Simulation summary

2H-WTe2, external pressure of 3 GPa by LDA -> electron band mass 0.34 m_0
W2Mn3Co [R-3m, No. 166], lattice parameters set to Nb2Mn3Co values by SCAN -> DOS within ~0.2 eV of E_F 1.047 states/eV per atom
Mn6NiBi2 [P-62m, No. 189], biaxial ε_∥ = -3%, (10-10) plane by TM -> DOS within ~0.2 eV of E_F 0.460 states/eV per atom, maximum site-projected spin moment 3.799 μB
C3Te2 [Cmce, No. 64] by optPBE-vdW -> V/N 27.7 Å³/atom
Ga4Al3P6As [R3m, No. 160], lattice parameters set to In4Al3P6As values by PBEsol -> calculated band gap 0.83 eV
NbV7B8 [C2, No. 5], biaxial ε_∥ = +3%, (001) plane by HSE06 -> DOS within ~0.4 eV of E_F 0.287 states/eV per atom
C2H6IAs [Pbca] by LDA (remark: doubtful: it includes the strain energy of another functional's geometry) -> formation energy per atom -0.21 eV/atom
BaYCuNiO5 [P4mm, No. 99] by PBEsol -> DOS within ~0.2 eV of E_F 0.411 states/eV per atom
CuPtF6 [P-31c] by LDA -> DOS within ~0.4 eV of E_F 0.479 states/eV per atom, spin polarisation near the Fermi level -57.48 %, maximum site-projected spin moment 0.587 μB
Ga2Al4P5As [P3m1, No. 156], biaxial ε_∥ = -4.5%, (0001) plane by DD-RSH-CAM -> calculated minimum direct energy gap 2.735 eV, median optical transition energy 5.741 eV
MnRh2SeO8 [P2/m] by r2SCAN -> net magnetic moment μ 0.25 μ_B/atom
MnSiAl2 [I4/mmm, No. 139] by HSE12s -> net magnetic moment μ 0.97 μ_B/atom